First-principles data

With OFR2, we obtain for ZnHg3S4 (R3m) a calculated Eg of 0.00 eV.

Calculations on Mo₄S₆TeSe (Pm, #6) with DFT-LDA yield a calculated lowest direct band-gap energy E_dir of 1.038 eV.

Calculations on Sn₂Ge₃Se₂Te₃ (Imm2, #44) with r2SCAN meta-GGA yield a formation enthalpy of -0.15 eV atom⁻¹.

Calculations on WRh3 (Pm-3m) with DFT (PBEsol) yield an incompressibility of 319 GPa.